{"compound": "HfTi2C3", "space_group": "I4/mmm, no. 139", "method": "GGA-PBEsol", "DOS within ~0.2 eV of EF [states/eV per atom]": 0.141, "modulus of rigidity (Hill average) [GPa]": 183.9, "Hill-averaged Young's modulus [GPa]": 444.6, "elastic stiffness c11 [GPa]": 496.3, "elastic stiffness c12 [GPa]": 150.3, "elastic stiffness c13 [GPa]": 112.1}